Simulation summary

Task: estimate the r²SCAN-L result for TiTa2NbS8 (P2/m) (+5.4% shear strain between [100] and [001]).
Answer: density of states within about 0.4 eV of the Fermi level 0.497 states/eV per atom

Q: What does DFT (r2SCAN) give for FeCo2Ni9 (P4/mmm) (at 4 GPa)?
A: The density of states within about 0.4 eV of the Fermi level is 0.947 states/eV per atom, the spin polarisation near the Fermi level is -71.04 %, the elastic constant C11 is 248.2 GPa, the elastic constant C12 is 256.9 GPa, the elastic constant C13 is 183.8 GPa and the elastic constant C33 is 328.1 GPa.

Q: What does rVV10 give for TaPt3Se8 (C2/m) (-0.8% uniaxial strain along [001])?
A: The density of states within about 0.4 eV of the Fermi level is 0.342 states/eV per atom, the energy relative to the unstrained cell is 0.329 meV/atom and the uniaxial stress, positive in tension is -0.667 GPa.

Q: What does DFT (r2SCAN) give for Ba3Au2Zn2P4 (P-3m1) (-2% biaxial strain in the (0001) plane)?
A: The density of states within about 0.4 eV of the Fermi level is 0.179 states/eV per atom and the mean in-plane stress, positive in tension is -2.675 GPa.